Calculated properties

crystal; symmetry; case; functional; remark; log₁₀(Dc / cm² s⁻¹) for net Pd transport at 100 °C (non-tracer); log₁₀(Dc / cm² s⁻¹) for net Pd transport at 300 °C (non-tracer); log₁₀(Dc / cm² s⁻¹) for net Pd transport at 400 °C (non-tracer)
Pd2Si; P-62m; 0.2 at.% excess Pd; PBEsol + transition-state theory with r2SCAN vibrations; "the same calculation in r2SCAN missed its lab check on diffusion in compounds; the vibrations may not be converged with the k-points; may not be converged with the cell's size; the crystal distorts easily, so it may depend on the cell; may be far off, as the crystal is nearly unstable; a lower path may exist"; -14.5; -11.1; -10.2